* NaSrAlH$_{6}$ (F$\bar{4}$3m): r2SCAN average QTAIM atomic volume of Na 9.3 Å3, average QTAIM atomic volume of Sr 18.1 Å3, average QTAIM atomic volume of Al 4.2 Å3, average QTAIM atomic volume of H 11.5 Å3
* RbH3As4O12 (P1): r2SCAN average QTAIM atomic volume of Rb 26.5 Å3, average QTAIM atomic volume of H 1.6 Å3, average QTAIM atomic volume of As 6.7 Å3, average QTAIM atomic volume of O 15.7 Å3